Calculated properties

BaCuSO (Pmmm), +1.5% uniaxial strain along [001] | AM05 | density of states within about 0.2 eV of the Fermi level: 0.459 states/eV per atom | mean Fermi velocity: 4.057 10⁵ m/s
Sn₄S₆SeTe (P3m1) | SCAN+rVV10 | density of states within about 0.4 eV of the Fermi level: 0.162 states/eV per atom
YTiGe (I4/mmm) | SCAN | magnetic moment: 0.6 μB/atom
SrBa₂As₂ (strontium barium arsenide) (P-3m1) | SevenNet-0 (machine-learned potential) | volume: 38 Å³/atom
Hg₂Sn₂AsSb₃ (C2) | LDA | volume: 32 Å³/atom
Nb₃NiO₈ (niobium nickel oxide) (Cm) | r2SCAN+rVV10 | magnetic moment: 0.2 μB/atom
intermetallic UFeGa₅ (P4/mmm), +3% uniaxial strain along [110], other dimensions held | SevenNet-0 (machine-learned potential) | energy relative to the unstrained cell: 5.929 meV/atom | uniaxial stress, positive in tension: 3.541 GPa
PbZn₇O₈ (lead zinc oxide) (P3m1) | LDA | hole mass (harmonic mean over directions): 2.714 m_e
CaNiO (calcium nickel oxide) (P4₂/mmc) | PBEsol | shear modulus (Hill average): 52.65 GPa | Young's modulus (Hill average): 135.7 GPa | elastic constant C11: 287.5 GPa | elastic constant C12: 64.51 GPa | elastic constant C13: 47.89 GPa | elastic constant C33: 133.8 GPa
PdCdCu3 (C2/c) | r2SCAN | density of states within about 0.2 eV of the Fermi level: 0.292 states/eV per atom
Zr₄GeCdC₂ (P-6m2) | MS-B86bl | reflectance at 589 nm: 51.44 % | refractive index at 589 nm: 2.522 | extinction coefficient at 589 nm: 2.893 | refractive index at 193 nm: 1.792 | extinction coefficient at 193 nm: 2.305
BeTl₂SiTe₄ (Fmm2) | r2SCAN | hole mass (harmonic mean over directions): 0.527 m_e
TiNAt (Pmmn), on the lattice of HfNAt | r2SCAN+D3(BJ) | mean distance to the nearest neighbour: 2.368 Å | mean distance from the Ti site to its 4 nearest neighbours: 2.071 Å
P₄Te₃ (R-3m) | HSE06+D3(BJ) | computed band gap: 0.0 eV
Cs₂InCl₅ (cesium indium chloride) (P4/mmm), +1% uniaxial strain along [100], other dimensions held | PBEsol | electron effective mass: 0.63 m_e
intermetallic ScTaMoIr (F-43m), on the lattice of TiTaMoIr | MS-B86bl | density of states within about 0.2 eV of the Fermi level: 0.912 states/eV per atom | mean Fermi velocity: 3.433 10⁵ m/s